First-principles data

| compound | space group | functional | remark | bulk modulus [GPa] |
|---|---|---|---|---|
| Tl$_2$H$_2$TeSe | P$\bar{1}$ | rVV10 | doubtful: it relaxed to a cell whose proportions differ from the given one's by over 8% | 10 |
| Ca2GeO4 | Fddd | PET-OMat-S (machine-learned potential) | - | 90 |
| AgRhGeS$_4$ | Imma | PET-OMAD-S (machine-learned potential) | - | 93 |
| InGa$_4$P$_2$As$_3$ | R3m | PET-OMAD-S (machine-learned potential) | - | 66 |
| W$_2$NbAl | P4$_2$/mmc | PBEsol | - | 237 |
| Zr$_3$MoW$_2$Si$_3$ | Amm2 | PET-OMat-S (machine-learned potential) | - | 178 |
| ZrRuIrAl | F$\bar{4}$3m | rev-vdW-DF2 | - | 212 |
| LiMgInO$_3$ | Imm2 | PET-OMat-S (machine-learned potential) | - | 123 |